Simulation summary

Within LC-ωPBE, a Si dangling bond backed by two O and one Si near the SiO$_{2}$/Si(111) interface (1.4 Å into the amorphous SiO2 from interface 1, total charge 0, reaction: Si• + H2 → Si-H + H) (remark: one path at one site in one model; the released atom ends up bonded, not free; an end point may not be fully relaxed; the same calculation in HSE06 missed its lab check) is found to have an energy of the initial state relative to the neutral dangling bond alone and H2 in the gas of 0.14 eV and a reaction energy from separated reactants to separated products of 0.61 eV.